Calculated properties

Compound, Symmetry, Method, Result
SmP3O9 (samarium metaphosphate), No. 20, r²SCAN, electron effective mass m_n* (density of states) 0.54 m0; conduction band effective density of states N_c at 300 K 1e+19 cm^-3; E_CB2 − E_CB1 0.45 eV; effective mass (holes) 3.4 m0; hole DOS effective mass 8.3 m0; effective valence band density of states (300 K) 6e+20 cm^-3
intermetallic Ca3RuIn3Sn2, No. 189, r²SCAN, minimum Ru–In interatomic distance 2.82 Å; minimum In–Sn interatomic distance 3.06 Å; minimum Ca–Ru interatomic distance 3.08 Å
η-W6Co6C, -, r²SCAN, density of states at the Fermi energy 0.73 per eV per atom
intermetallic BaAgZn2, No. 160, r²SCAN, mean net atomic charge of Ba from Bader analysis 1.19 e; mean net atomic charge of Ag from Bader analysis -0.71 e; mean net atomic charge of Zn from Bader analysis -0.24 e
scandium rhodium silicide Sc2Rh12Si7, No. 147, r²SCAN, volume per atom 14.4 Å^3/atom
intermetallic LaY2Mg9, No. 166, r²SCAN, 5d-projected electron count per La site in the occupied bands 2.9; DOS-weighted average of E − E_F over occupied La 5d states -1.24 eV; 4f-projected electron count per La site in the occupied bands 0.1; DOS-weighted average of E − E_F over occupied La 4f states -0.75 eV; 4d-projected electron count per Y site in the occupied bands 2.4; DOS-weighted average of E − E_F over occupied Y 4d states -1.01 eV
BaAcBS4, No. 11, r²SCAN, volume per atom 24.3 Å^3/atom
intermetallic V2RhAl2, No. 139, r²SCAN, rigidity modulus 105 GPa; Young's modulus 263 GPa; Poisson's ratio 0.26; mass density 6.27 g cm⁻³; B 179 GPa; universal elastic anisotropy index 0.16